BaRh2Sn2(105) surface (space group I4/mmm) | DFT (PBEsol) | surface energy per unit area: 0.90 J/m2